BiIrS (No. 29) was studied in r2SCAN+D4, where its calculated band gap equals 0.82 eV.

KCuCd₃S₄ (No. 160) was studied in HSEsol, where its calculated band gap equals 1.12 eV.